CuPt-ordered Ga2AsSb in R3m, No. 160
functional: PBE
heat of formation: -0.22 eV/atom

GaBN2 in Pmm2, No. 25
functional: r²SCAN
remark: doubtful: it includes the strain energy of another functional's geometry
heat of formation: -0.41 eV/atom

WSe3 in P4/ncc
functional: r²SCAN
me*: 0.69 m0

Sr2ZrSnO6 in P4/mbm, No. 127
functional: r²SCAN
heat of formation: -3.04 eV/atom

Sb2Se3, atomically thin sheet
functional: PW91
ionization potential (IP): 5.14 eV

VSnS4, atomically thin sheet, in-plane strain: +0.75%, biaxial
functional: PBE
average DOS within approximately ±0.2 eV of the Fermi level: 0.398 states/eV per atom
spin polarization P close to the Fermi level: 64.88 %
max. atomic spin moment ms: 0.742 Bohr magnetons
total energy per atom referenced to zero strain: 1.057 meV/atom
average in-plane stress σ2D (+ tensile, − compressive): 0.627 N/m

Y2Pt2BiSb in R3m, No. 160
functional: PET-OMat-S (machine-learned potential)
single-crystal elastic constant C44: 45.40 GPa

VReS2Te2 in P-6m2, No. 187
functional: PBE+D3(BJ)
ρ_calc: 8.219 g cm⁻³
mean NN distance: 2.535 Å
cell parameter a: 3.259 Å
unit cell dimension c: 12.23 Å
mean bond length between the V site and its 6 nearest neighbours: 2.366 Å